* dried amorphous SiO2, with strained, exposed Si and 1.4 free OH per nm², reaction O-H* + WF6 → O-WF5* + HF (first ligand exchange), 1.45 nm² cell: HSE06-D3(BJ)//r²SCAN+rVV10 with a ωB97M-V cluster correction (remark: r2SCAN+rVV10 missed its lab check on barriers; may bind too strongly, as part of the slab is held; one patch of a glass that a learned potential made) activation energy from the adsorbed state 0.88 eV, overall activation energy (maximum energy increase from any state to any later state, including desorption) 0.88 eV